Zr2N2Te (Immm, orthorhombic), +3% biaxial strain in the (001) plane, other dimensions held by HSE → onset of strong absorption (10 per μm) 3.007 eV, reflectance at 589 nm 26.18 %, refractive index at 589 nm 3.094, extinction coefficient at 589 nm 0.056, refractive index at 193 nm 1.873, extinction coefficient at 193 nm 1.536